Calculated properties

crystal; case; functional; remark; result
amorphous Al2O3 with 7.2 OH per nm²; reaction butanal → butanal* (bound by its C and its O), 1.11 nm² cell; rev-vdW-DF2//r2SCAN+rVV10; "not checked against measurements; one patch of a glass that a learned potential made; the product is barely a minimum; the slab has a lower form"; adsorbed-product state energy with respect to the isolated reactants -0.50 eV
amorphous In-Ga-Zn-O (In:Ga:Zn = 1:1:2); "H atom (of a hydroxyl; nearest O at 0.981 and 1.88 Å; its O has In at 2.12 Å (which has 5 O), In at 2.17 Å (5 O)) at interstitial H (charge -1; as a hydroxyl; nearest metals In at 2.5 Å, In at 2.6 Å, In at 2.8 Å, Zn at 2.8 Å and Ga at 3.0 Å)"; r²SCAN; "such values missed their lab check, which had only other elements; a learned potential made the glass; metals trap two of the electrons, and in HSE06 such forms are almost never as stable as charge +1; includes a lasting rearrangement of the glass"; "electric quadrupole coupling constant C_Q of the ²H nucleus 0.244 MHz; electric field gradient asymmetry parameter 0.06"
one Re atom on free-standing pristine monolayer 1H-MoS2; at the transition state for passing through; r2SCAN+rVV10; the top is a crossing of two electronic states; deformation energy of the sheet 7.31 eV
InGaZnO4 in the amorphous phase; "O atom (bonded to 2 In and 1 Zn; 3.93 Å from the defect) at interstitial H (charge -1; as a hydroxyl; nearest metals Zn at 2.5 Å, Zn at 2.5 Å, Ga at 2.7 Å, In at 2.9 Å and Ga at 3.0 Å)"; LAK on r2SCAN geometries; "such values missed their lab check; a learned potential made the glass; it may ionize in a larger cell; metals trap two of the electrons, and in HSE06 such forms are almost never as stable as charge +1"; ¹⁷O quadrupole coupling constant (C_Q) 4.39 MHz
Mn at the Σ13 (320)[001] STGB in fcc Cu; replacing copper 1.3 Å from the grain-boundary plane, one solute atom for every 0.69 nm²; r²SCAN; this method missed its lab check; E_seg relative to a substitutional site in bulk Cu (negative if bound) -0.06 eV
amorphous In-Ga-Zn-O (In:Ga:Zn = 2:1:3); O atom (neighbours Ga at 1.86 Å (which has 4 O), Zn at 2.02 Å (4 O), Zn at 2.04 Å (4 O), In at 2.20 Å (5 O)), defect-free, melt-quenched sample 2; HSE06 ΔSCF on r2SCAN geometries; "not checked against measurements; a learned potential made the glass"; O 1s core-level shift (CLS) from the mean O binding energy in the pristine film 0.77 eV
amorphous In-Ga-Zn oxide (In:Ga:Zn = 1:4:1); "Ga atom (bonded to 5 O; 3.74 Å from the defect) at an O vacancy holding one H (charge -1; as H on metal; the missing O was bonded to 3 Ga; nearest metals Ga at 1.5 Å, Ga at 1.6 Å, Ga at 2.1 Å, Ga at 2.7 Å and Ga at 3.4 Å)"; LAK on r2SCAN geometries; "such values missed their lab check; a learned potential made the glass; metals trap two of the electrons, and in HSE06 such forms are almost never as stable as charge +1"; gallium-71 quadrupolar coupling C_Q 16.2 MHz
free-standing (112)-oriented anatase TiO2 film (I41/amd, 6 cation layers thick); nothing adsorbed on either face; HSE06 on r2SCAN+rVV10 geometries; not checked against measurements; "surface energy per unit area (mean of both faces) 0.87 J m⁻²; absolute value of the vacuum-level discontinuity across the film 0.01 eV"
reaction Ru(acac)2* → Ru(CH3C(O)CC(CH3)O)(acac)* + H* on Ru/Si-terminated CsCl-type RuSi(110); acac: acetylacetonate; RPBE//rev-vdW-DF2; this method puts whole depositions too far uphill; reaction energy at infinite separation of the adsorbed species 0.49 eV
the reaction Ir(C2H4)2(Cp)* + H* → Ir(C2H4)2* + CpH* on Al/Ir-terminated IrAl(110); -; harmonic transition-state theory on optB88-vdW//rev-vdW-DF2; "the same calculation in rev-vdW-DF2 missed its lab check on barriers; DFT didn't follow the whole path"; "log10 of the forward rate constant in s⁻¹ at 200 °C, per site at unit coverages -0.8; log10 of the forward rate constant in s⁻¹ at 300 °C, per site at unit coverages 1.1; log10 of the forward rate constant in s⁻¹ at 400 °C, per site at unit coverages 2.4; log10 of the backward rate constant in site⁻¹ s⁻¹ at 300 °C and unit coverages -14.1"
wurtzite GaN with Mg on 8.33% of the cation sites and Ti on 8.33% of the cation sites; stress-free, one quasi-random Ga40Mg4Ti4N48 cell; HSE06; the same calculation in r2SCAN+rVV10 missed its lab check; "ε∞,⊥ 5.25; ε∞,∥ 5.45"
cleavage of the Zn(O2CH)–Cl bond in gas-phase ZnCl(O2CH); -; B2GP-PLYP-D3(BJ)//ωB97X-D3(BJ); not checked against measurements; bond dissociation energy at 0 K 4.32 eV
Si + Ta system (two neutral atoms in free space); energetically lowest electronic state obtained; scalar-relativistic r2SCAN; -; "HOMO eigenvalue at an interatomic distance of 0.25 Å -4.38 eV; HOMO eigenvalue at an interatomic distance of 0.3 Å -4.73 eV; HOMO eigenvalue at an interatomic distance of 0.35 Å -5.10 eV; HOMO eigenvalue at an interatomic distance of 0.4 Å -4.58 eV; HOMO eigenvalue at an interatomic distance of 0.45 Å -4.83 eV; HOMO eigenvalue at an interatomic distance of 0.5 Å -4.31 eV"
wurtzite Ga0.75Sc0.25N alloyed with Al at 25% of the cation sites; unstressed, disorder represented by a single Ga24Sc12Al12N48 quasirandom cell; HSE06; not checked against measurements; kt^2 9.4 %
hcp Ca; crystal structure from r2SCAN; HSE06 + Boltzmann transport with a constant relaxation time; "the same calculation in r2SCAN missed its lab check on Hall coefficients for a constant mean free path; the mean Hall coefficient's sign depends on the scattering that is assumed"; "ordinary Hall effect (OHE) coefficient in a weak a-axis magnetic field at 295 K (negative for electrons) -0.688 ×10⁻¹⁰ m³/C; ordinary part of the weak-field Hall coefficient at 295 K for H//c (RH < 0 if electron-like) 0.590 ×10⁻¹⁰ m³/C; directionally averaged low-field Hall coefficient R0 at T = 295 K -0.262 ×10⁻¹⁰ m³/C"
product complex of the gas-phase protolysis IrCp(CO)2 + CH3OH → Ir(CH3O)(CO)2 + CpH; singlet state; PW6B95-D3(BJ)//ωB97X-D3(BJ); not checked against measurements; 298 K enthalpy referenced to the isolated reactants 65.5 kJ/mol
monoclinic P21/c HfO2 doped with 6.25% Si on the cation sites; lattice-matched to the polar phase's (001) plane under +1% biaxial strain, own minimum-energy orientation, cation disorder from a single Hf30Si2O64 SQS; r²SCAN; not checked against measurements; "direction-averaged clamped-strain static permittivity 17.4; clamped out-of-plane static permittivity, with the long and twofold axes both in the film plane 19.9; one third of the trace of the optical dielectric tensor 4.46; lowest principal static dielectric constant at constant strain 14.8; middle principal static relative permittivity at fixed strain 17.3; highest principal static relative permittivity at constant strain 20.1"
Al(CH3CH(CH2)CH3)Br2 adsorbed on Al-terminated Al3Ta(110); -; optB88-vdW//rev-vdW-DF2; the same calculation in rev-vdW-DF2 missed its lab check; "chemisorption or physisorption energy (negative if bound) -2.25 eV; formation energy relative to Al(s), HBr(g), CH4(g) and H2(g) -2.10 eV"
W_2/InP(110) (clean surface); lowest-energy isomer located, incl. any surface reaction; r2SCAN+rVV10; "this method missed its lab check; an atom lies within the surface; it reacts with the surface, and a lower structure may well be missing"; "Eb/n relative to isolated adatoms (positive = attractive) 0.31 eV; E/atom above the bulk metal 2.76 eV; average binding energy per atom of the supported cluster, free-atom reference (positive = bound) 5.60 eV"
baddeleyite-type HfO2; carbon incorporated on the oxygen sublattice, threefold-coordinated O site, -2 charge state, free-carrier scattering neglected, defect concentration 1×10²⁰ cm⁻³; r2SCAN + T-matrix and Boltzmann transport; "this method missed its lab check on dopants that give free carriers; the defect's scattering is probably a little low; the host's anharmonic force constants fit less well than usual"; "mean phonon-defect scattering rate τ⁻¹ at 1.5 THz from the force-constant perturbation VK alone 3.1 ns⁻¹; mean phonon-defect scattering rate τ⁻¹ at 2 THz from the force-constant perturbation VK alone 15 ns⁻¹; mean phonon-defect scattering rate τ⁻¹ at 3 THz from the force-constant perturbation VK alone 66 ns⁻¹; mean phonon-defect scattering rate τ⁻¹ at 4 THz from the force-constant perturbation VK alone 54 ns⁻¹; mean phonon-defect scattering rate τ⁻¹ at 6 THz from the force-constant perturbation VK alone 66 ns⁻¹; mean phonon-defect scattering rate τ⁻¹ at 8 THz from the force-constant perturbation VK alone 87 ns⁻¹"
gaseous MoCl(CO)2⁺; triplet, cation of: dicarbonylchloromolybdenum; ωB97X-D3(BJ); a ground state's spin is unsure; "vibrational zero-point energy 0.477 eV; minimum harmonic frequency ω_min 86 1/cm; highest harmonic frequency 2244 1/cm"
Ga2O3 in the amorphous phase; "Ga atom (bonded to 4 O and 1 H; to 5 O without the defect; 1.93 Å from the defect) at an O vacancy holding one H (charge +1; as H on metal; the missing O was bonded to 3 Ga; nearest metals Ga at 1.8 Å, Ga at 2.0 Å, Ga at 2.9 Å, Ga at 3.0 Å and Ga at 3.4 Å)"; LAK on r2SCAN geometries; "such values missed their lab check; a learned potential made the glass"; gallium-71 quadrupolar coupling C_Q 20.8 MHz
Sc + Tc system (two neutral atoms in free space); for the lowest-energy unrestricted determinant found; scalar-relativistic r2SCAN; -; "2M_S at R = 0.25 Å 2; 2M_S at R = 0.3 Å 2; 2M_S at R = 0.35 Å 4; 2M_S at R = 0.4 Å 4; 2M_S at R = 0.45 Å 0.00; 2M_S at R = 0.5 Å 0.00"
reaction Rh(acac)(cod)* → Rh(cyclo[CH2CH2CHCHCH2CHCHCH])(acac)* + H* on Rh(111) precovered with 10.2 H per nm²; 1.57 nm² cell, acac: acetylacetonate, cod: 1,5-cyclooctadiene; RPBE//rev-vdW-DF2; it binds differently on the clean surface; transition-state energy relative to that on the clean surface, both referenced to the gas phase 0.59 eV
the reaction cyclo[CH(SiH2)CHCHCHCH]* → (Cp)* + SiH2* on Si-terminated C49-TiSi2(021) (axes a < c < b); -; RPBE//rev-vdW-DF2; not checked against measurements; reaction energy at infinite separation of the adsorbed species -0.08 eV
Sn–O bond cleavage in Sn(CH3)(OH)2-OSn(OH)2CH3 (tin-oxo photoresist cluster model) by H3PO4 in aqueous solution; 3 additional explicit H₂O, etchant at 1 mol L⁻¹, path starting with binding of the new group at the metal center; ωB97M-V/SMD//B3LYP-D4; "this method missed its lab check; includes the metal's uptake of water; the metal may hold too few waters; forms with a further bridge, which can be much lower, were left out"; "reactant-complex free energy at 25 °C, referenced to the free reactants -18.4 kJ/mol; ΔG for forming the first intermediate, with the bond unbroken and a new non-water ligand on the metal, from the separate reactants at 25 °C -22.6 kJ/mol; ΔG(TS2, 3 H transfers) vs. separated reactants at 25 °C -13.6 kJ/mol; relative free energy of the bond-intact second intermediate bearing a new non-aqua ligand on the metal (25 °C, sum of isolated reactants set to zero) -38.9 kJ/mol; free energy of the product complex with respect to the isolated reactants at 25 °C -31.1 kJ/mol"
amorphous In-Ga-Zn-O (In:Ga:Zn = 10:1:1); "In atom (bonded to 6 O; 2.71 Å from the defect) at interstitial H (charge +1; as a hydroxyl; nearest metals In at 2.5 Å, In at 2.6 Å, In at 2.7 Å, In at 2.9 Å and In at 3.1 Å)"; LAK on r2SCAN geometries; "such values missed their lab check, which had only other elements; a learned potential made the glass; includes a lasting rearrangement of the glass"; ¹¹⁵In C_Q -322 MHz
an adlayer of NO on Si-terminated IrSi(011) (axes b < a < c); 1.57 nm² cell; rev-vdW-DF2; the program warned about an electronic state; "WF at 10.2 per nm² 5.92 eV; mean net charge per adsorbate from Bader analysis, coverage 10.2 per nm² -0.43 e"
the gas-phase dissociative ionization e⁻ + C2H5 → C2H4 + H⁺ + 2 e⁻; parent molecule: ethyl radical; CCSD(T)//ωB97X-D3(BJ); not checked against measurements; 0 K thermochemical threshold energy 15.10 eV
bare AlN(10-10); "band of the Mo-Cl stretch of Cl bonded to Mo (mixed with the motion of the slab's own bonds; one mode per cell) at the reacting site after the step MoO2Cl2 → MoO2Cl* + Cl*, 0.9 nm² supercell"; r2SCAN+rVV10; "the product may have lower forms; less sure, as it couples to atoms that were held"; vibrational frequency in the harmonic approximation 417 1/cm
polar orthorhombic HfO2 (space group 29) with cation-site Ca at 3.12% and compensating O vacancies on 1.56% of the O sublattice; lattice-matched to the polar phase's (001) plane under +1% biaxial strain, own minimum-energy orientation, cation disorder from a single Hf31CaO63 SQS; HSE06 on r2SCAN+rVV10 geometries; not checked against measurements; energy relative to the polar orthorhombic Pca2_1 film -2.6 meV per formula unit
gaseous RuH(OSi(OH)(OSiH3)2)(chd)(CO)2; chd: 1,3-cyclohexadiene; ωB97X-V; -; permanent dipole moment 2.98 D